We ran GGA-PBE on HfZrN2 in P4/mmm (+1.6% biaxial strain in the (001) plane, other dimensions held) and found that its lowest optical phonon at the zone centre (negative if imaginary) is 165.2 cm⁻¹.

When rhombohedral MgZnO2 (magnesium zinc oxide) in #166 (+2.4% uniaxial strain along [0001]) is calculated with GGA-PBE, the lowest optical phonon at the zone centre (negative if imaginary) is 138.6 cm⁻¹ and the mean electronic relative permittivity is 4.107.

When rhombohedral TaLi2SbO6 in #148 is calculated with SevenNet-0 (machine-learned potential), the lowest optical phonon at the zone centre (negative if imaginary) is -45.53 cm⁻¹.

When hexagonal MoWS2Se2 in #187 (-2.4% biaxial strain in the (0001) plane) is calculated with rev-vdW-DF2, the lowest optical phonon at the zone centre (negative if imaginary) is 26.14 cm⁻¹.